DFT results

| Formula | Space group | Case | Functional | Remark | Result |
|---|---|---|---|---|---|
| double perovskite Ba₂ScNbO₆ | Fm3̄m | - | r²SCAN | - | energy of formation -3.43 eV/atom |
| Hf₂ZrS₃Se₃ | P3m1 | at 1 GPa | rVV10 | - | volume 23.7 Å³/atom |
| SiBiSe3 | P-31m | - | rVV10 | - | energy of formation -0.39 eV/atom |
| HfCoNiSi₂ | I4̄m2 | - | HSE | - | volume 13.5 Å³/atom |
| CdIn2SnO6 | R3 | +3% uniaxial strain along [1-100], other dimensions held | LDA | - | energy relative to the unstrained cell 9.565 meV/atom; uniaxial stress, positive in tension 7.899 GPa |
| YAgIn5 | P4/mmm | - | r²SCAN | - | phonon-limited resistivity at 300 K 20.3 μΩ cm |
| Be₃Hg₂ZnS₆ | P3m1 | - | HISS+SOC | - | volume 18.5 Å³/atom |
| Sc₂In₃AlN₆ | C2/m | - | LDA | doubtful: it includes the strain energy of another functional's geometry | energy of formation -1.17 eV/atom |